Compound & Space group & Case & Method & Remark & Result \\
\hline
ordered In$_2$SnTe$_{0.5}$S$_{0.5}$ & I$\bar{4}$ & lattice fixed to that of Ga$_4$Sn$_2$TeS & mBJ & - & theoretical E$_{gap}$ 0.96 eV \\
AlGa$_2$MgLa & I$\bar{4}$m2 & - & PET-OMat-S (machine-learned potential) & - & formation enthalpy -0.49 eV/atom \\
MgSrTe$_2$ & R$\bar{3}$m & - & HSE06 hybrid DFT & - & theoretical lowest direct band-gap energy E$_{dir}$ 2.814 eV; hole effective mass (harmonic mean over directions) 0.314 m₀ \\
ZnCuBa$_4$ & P4/mmm & lattice fixed to that of Ba$_4$AgZn & r2SCAN+SOC & - & electronic density of states near the Fermi level (within about 0.2 eV) 1.106 states/eV per atom \\
Zr$_3$O & R$\bar{3}$c & - & r2SCAN meta-GGA & doubtful & basal-plane ρ$_e$-ph at 300 K 80.33 μΩ-cm; phonon-limited electrical resistivity ρ$_c$ at 300 K 35.64 μΩ-cm; EPC constant λ 0.218; electronic mean free path at T = 300 K 6.216 nm \\
AlIn$_2$As$_3$ & Cm & lattice fixed to that of In$_2$AlSb$_3$ & DFT-LDA & - & theoretical E$_{gap}$ 0.00 eV \\
ordered Na$_{0.5}$Li$_{0.5}$BeSb & P$\bar{3}$m1 & - & HSE06 hybrid DFT & - & theoretical lowest direct band-gap energy E$_{dir}$ 2.112 eV \\
LaGe2 & R-3m & - & optPBE-vdW & - & volume per atom 25.9 Å3/atom \\
GaCaN & P4$_2$/mmc & - & DFT (PBEsol) & - & electronic density of states near the Fermi level (within about 0.2 eV) 0.332 states/eV per atom \\
Pd$_3$Rh & I4/mmm & - & r2SCAN meta-GGA & doubtful: two programs disagree under PBEsol & net spin moment 0.65 μB/atom \\
Tl$_2$SbBi & I$\bar{4}$2d & - & mBEEF & - & volume per atom 38.6 Å3/atom \\
SnAu$_2$Cu$_3$ & C2/m & ε$_{biax}$ = -2% in the (010) plane & DFT (PBEsol) & - & volume per atom 15.2 Å3/atom \\
MgZnSSe & R3m & - & optB86b-vdW+U & - & volume per atom 22.7 Å3/atom \\
SnZnAg$_2$S$_3$Se & Cm & - & WC & doubtful: the gap is so narrow that the bands may be crossed or inverted & theoretical E$_{gap}$ 0.02 eV \\
ZnMg$_2$N$_2$ & I4/mmm & uniaxial [100] strain of +2%, laterally clamped & HSE06 hybrid DFT & - & theoretical lowest direct band-gap energy E$_{dir}$ 1.354 eV \\
Y2NiN2 & I4/mmm & - & DFT (PBEsol) & - & volume per atom 13.9 Å3/atom \\